hexagonal AgAu2Sb [P-6m2, #187]; PBEsol; V/N: 21 Å³/atom
hexagonal ordered Ge0.75Si0.25 [P-6m2, #187], -1% [0001] uniaxial strain; r2SCAN; V/N: 22 Å³/atom
half-Heusler BiNiY; revPBE; V/N: 23 Å³/atom
orthorhombic Ni3La2Ge5 [Ibam, #72]; PBE; V/N: 18 Å³/atom